Simulation summary

Within rMS-RPBEl, the (101̄0) facet of Al₃CrGe₂La₃ [P6̄2m] (18.6 Å thick film) is found to have a net moment of 0.39 μB per atom. Within DFT-PBEsol, Ti2WB2 [P4/mbm] is found to have a lowest optical phonon at the zone centre (negative if imaginary) of 148.1 cm⁻¹. The (010) surface of TlCNS [Pbcm] (6.7 Å film) was studied in DFT-PBEsol, where its ionization potential equals 5.82 eV. The (311) facet of awaruite (FeNi₃) (5.3 Å thick film) was studied in EAM (force field), where its surface energy equals 2.06 J/m².